Simulation summary

[HSE] tetragonal AlInZnS4 (space group I-4, tetragonal), -3% biaxial strain in the (100) plane: theoretical smallest direct gap = 3.218 eV, energy relative to the unstrained cell = 8.785 meV/atom, mean in-plane stress, positive in tension = -2.129 GPa